{"formula": "Bi segregated at the Σ5 (210)[001] symmetric tilt grain boundary in fcc Cu", "case": "one solute atom per 0.86 nm²", "xc": "r²SCAN", "remark": "not checked against measurements", "free surface segregation energy E_seg (bulk Cu substitutional reference, as-cleaved solute site, exothermic negative) [eV]": -3.27}
{"formula": "Ni at the coincidence interface of Cu(111) with cubic (3C) SiC(111) terminated by Si", "case": "one solute atom per 0.72 nm², matched at 13:9 surface cells, rotated by 13.9°, SiC strained by -1.4% and -1.4%", "xc": "r²SCAN", "remark": "not checked against measurements; an idealized interface, with no sites tried inside the SiC; the conductor would break within itself first", "free-surface segregation energy of a solute from a substitutional site in bulk Cu to the Cu fracture surface (negative if bound) [eV]": 0.04}
{"formula": "Al at the coincidence interface of Cu(111) with Ta-terminated rock-salt TaN(111)", "case": "one solute atom per 0.72 nm², matched at 13:9 surface cells, rotated by 13.9°, TaN strained by -2.3% and -2.3%", "xc": "r²SCAN", "remark": "not checked against measurements; an idealized interface, with no sites tried inside the TaN; the partner has distorted; the conductor would break within itself first", "surface segregation energy E_seg^surf relative to substitution in bulk Cu, solute on the TaN fracture surface (negative if bound) [eV]": 0.29}
{"formula": "Co at the coincidence interface of Cu(001) with TiN(001)", "case": "one solute atom per 0.83 nm², matched at 13:9 surface cells, rotated by 33.7°, TiN strained by 1.5% and 1.5%", "xc": "r²SCAN", "remark": "not checked against measurements; an idealized interface, with no sites tried inside the TiN", "surface segregation energy E_seg^surf relative to substitution in bulk Cu, solute on the TiN fracture surface (negative if bound) [eV]": 2.04}
{"formula": "Sn at the Cu(111)/bcc Ta(110) coincidence interface", "case": "one solute atom per 0.78 nm², matched at 14:10 surface cells, rotated by 10.2°, Ta strained by 3.1% and -2.7%", "xc": "r²SCAN", "remark": "not checked against measurements; an idealized interface, with no sites tried inside the Ta; the conductor would break within itself first", "free-surface segregation energy of a solute from a substitutional site in bulk Cu to the Cu fracture surface (negative if bound) [eV]": -1.48}
{"formula": "Ge segregant at the coincidence interface between Cu(111) and β-Si3N4(0001)", "case": "one solute atom per 0.50 nm², matched at 9:1 surface cells, rotated by 0°, Si3N4 strained by -0.3% and -0.3%", "xc": "r²SCAN", "remark": "not checked against measurements; an idealized interface, with no sites tried inside the Si3N4; the conductor would break within itself first; the fracture surfaces are metastable", "free-surface segregation energy of a solute from a substitutional site in bulk Cu to the Cu fracture surface (negative if bound) [eV]": -0.96}
{"formula": "tantalum at the coincidence-lattice interface between the (111) face of Cu and the (0001) face of Ru", "case": "one solute atom per 0.72 nm², matched at 13:12 surface cells, rotated by 16.1°, Ru strained by -2.7% and -2.7%", "xc": "r²SCAN", "remark": "not checked against measurements; an idealized interface, with no sites tried inside the Ru; the conductor would break within itself first", "ΔE_seg at the Ru fracture surface, referenced to the substitutional solute in bulk Cu (< 0 favors segregation) [eV]": -0.57}
{"formula": "S at the coincidence interface of Cu(111) with Ta-terminated trigonal Ta2N(0001)", "case": "one solute atom per 0.72 nm², matched at 13:9 surface cells, rotated by 13.9°, Ta2N strained by -1.2% and -1.2%", "xc": "r²SCAN", "remark": "not checked against measurements; an idealized interface, with no sites tried inside the Ta2N; the conductor would break within itself first", "free-surface segregation energy of a solute from a substitutional site in bulk Cu to the Cu fracture surface (negative if bound) [eV]": -2.22}
{"formula": "Ru at the coincidence interface of Cu(111) with Ti(0001)", "case": "one solute atom per 0.66 nm², matched at 4:3 surface cells, rotated by 30°, Ti strained by -0.6% and -0.6%", "xc": "r²SCAN", "remark": "not checked against measurements; an idealized interface, with no sites tried inside the Ti; the conductor would break within itself first", "ΔE_seg at the Ti fracture surface, referenced to the substitutional solute in bulk Cu (< 0 favors segregation) [eV]": -1.03}
{"formula": "cobalt at the coincidence-lattice interface between Cu(111) and the N-terminated (000-1) face of wurtzite-structure AlN", "case": "one solute atom per 0.72 nm², matched at 13:9 surface cells, rotated by 13.9°, AlN strained by -2.2% and -2.2%", "xc": "r²SCAN", "remark": "not checked against measurements; an idealized interface, with no sites tried inside the AlN; the fracture surfaces are metastable; the conductor would break within itself first; includes a transfer of charge that parted faces wouldn't have", "surface segregation energy E_seg^surf relative to substitution in bulk Cu, solute on the AlN fracture surface (negative if bound) [eV]": -1.63}